First-principles data

The Zr–O complex (Zr$_{\mathrm{Hf}}$–O$_{\mathrm{i}}$) in baddeleyite-type hafnia (charge +1, spin 1/2, about C1 symmetry, nucleus: Zr with 8 O at 2.10 to 2.29 Å, part of the defect, 2.18 Å from the atom with the most spin) was studied in HSE06 (remark: this charge is never the stable one; the isotropic part is numerically unsure by about 3 MHz; the isotropic part lacks core polarization), where its ⁹¹Zr principal hyperfine coupling constant of smallest magnitude equals 8.96 MHz, its zirconium-91 principal hyperfine coupling (intermediate in magnitude) equals 9.66 MHz and its ⁹¹Zr hyperfine interaction tensor eigenvalue of greatest magnitude equals 10.0 MHz.
Within HSE06, the Ge–Sc complex (GeZr–ScZr) in monoclinic zirconium dioxide (charge 0, spin 1/2, about C1 symmetry, nucleus: Zr with 7 O at 2.04 to 2.32 Å, 3.68 Å from the atom with the most spin) (remark: a lower, rearranged state exists; the isotropic part is numerically unsure by about 3 MHz; the isotropic part lacks core polarization) is found to have a ⁹¹Zr principal hyperfine coupling constant of smallest magnitude of 0.19 MHz, a zirconium-91 principal hyperfine coupling (intermediate in magnitude) of 3.30 MHz and a ⁹¹Zr hyperfine interaction tensor eigenvalue of greatest magnitude of 3.71 MHz.
The Mg–Si complex (MgHf–SiHf) in ordered Hf$_{0.5}$Zr$_{0.5}$O$_{2}$ (#7) (polar orthorhombic phase, Hf and Zr in alternate (001) planes, charge -1, spin 1/2, about C1 symmetry, nucleus: Zr with 7 O at 2.10 to 2.22 Å, 2.15 Å from the atom with the most spin) was studied in HSE06 (remark: this charge is never the stable one; the isotropic part is numerically unsure by about 3 MHz; the isotropic part lacks core polarization), where its ⁹¹Zr principal hyperfine coupling constant of smallest magnitude equals 7.97 MHz, its zirconium-91 principal hyperfine coupling (intermediate in magnitude) equals 9.05 MHz and its ⁹¹Zr hyperfine interaction tensor eigenvalue of greatest magnitude equals 10.1 MHz.